First-principles data

rocksalt ZnSe | PBEsol | formation energy per atom -0.41 eV/atom; vs expt.: ZnSe (F-43m): formation enthalpy -163 kJ/mol (298 K)
Y<sub>3</sub>GaSe<sub>2</sub> (C2/m) | r²SCAN | formation energy per atom -1.65 eV/atom
MnPt<sub>3</sub>O<sub>6</sub> (Cmmm) | r2SCAN+rVV10 (remark: not the ground state) | formation energy per atom -0.99 eV/atom
Mn<sub>4</sub>Ni (I4/m) | r²SCAN (remark: doubtful: it includes the strain energy of another functional's geometry) | formation energy per atom 0.42 eV/atom
Zn<sub>2</sub>In<sub>3</sub>MnS<sub>8</sub> (R-3m) | r²SCAN | formation energy per atom -0.83 eV/atom
Mg<sub>3</sub>Pb<sub>3</sub>Se<sub>5</sub>Te (P3m1) | AM05 (remark: doubtful: it includes the strain energy of another functional's geometry) | formation energy per atom -0.69 eV/atom
Mn<sub>2</sub>RuC<sub>6</sub>As<sub>6</sub> (P-31m) | r²SCAN (remark: not the ground state) | formation energy per atom 1.15 eV/atom
V<sub>2</sub>Se<sub>5</sub> (Pmmn) | r2SCAN+rVV10 | formation energy per atom -0.41 eV/atom
Ti<sub>5</sub>Pd<sub>2</sub> (I4/mmm) | PBEsol | formation energy per atom -0.28 eV/atom
PdPt<sub>5</sub>B<sub>2</sub> (Immm) | PBEsol | formation energy per atom -0.21 eV/atom
BaPbRhGe2 (I4mm) | HSE06 | formation energy per atom -0.54 eV/atom
SrAu<sub>4</sub>Bi<sub>4</sub> (I4/m) | optB88-vdW (remark: doubtful: it includes the strain energy of another functional's geometry) | formation energy per atom -0.21 eV/atom
ordered K<sub>1.5</sub>Rb<sub>1.5</sub>H<sub>2</sub>Br (C2) | HSE06 | formation energy per atom -0.74 eV/atom
Ba<sub>4</sub>MgIn<sub>3</sub> (R-3m) | PET-OMat-S (machine-learned potential) | formation energy per atom -0.33 eV/atom
Mo2Zr2S5Te3 (P3m1) | rVV10 | formation energy per atom -0.88 eV/atom
1T-NbS<sub>2</sub> | MACE-MPA-0 (machine-learned potential) (remark: doubtful: it includes the strain energy of another functional's geometry) | formation energy per atom -0.97 eV/atom; vs expt.: NbS2 (phase not stated): formation enthalpy -356 kJ/mol (298.15 K)